Computed values

When La$_8$Co$_3$Pt in P1 is calculated with r2SCAN meta-GGA, the C11 is 55.3 GPa, the C12 is 18.6 GPa, the C13 is 27.0 GPa, the C22 is 50.2 GPa, the C23 is 26.9 GPa and the C33 is 60.0 GPa. When CdZn$_2$Se$_3$ in Cc is calculated with r2SCAN+rVV10, the C44 is 20.7 GPa, the C55 is 20.0 GPa, the C66 is 26.8 GPa, the C15 is 9.4 GPa, the C25 is -8.7 GPa and the C35 is 0.2 GPa. When Cu$_5$Ag in P4/mmm is calculated with r2SCAN meta-GGA, the C11 is 214 GPa, the C12 is 95.5 GPa, the C13 is 140 GPa, the C33 is 162 GPa, the C44 is 79.6 GPa and the C66 is 41.8 GPa. When Ba$_3$Au$_4$Si$_4$ in C2/m is calculated with r2SCAN meta-GGA, the C11 is 114 GPa, the C12 is 51.8 GPa, the C13 is 48.8 GPa, the C22 is 120 GPa, the C23 is 47.8 GPa and the C33 is 79.1 GPa.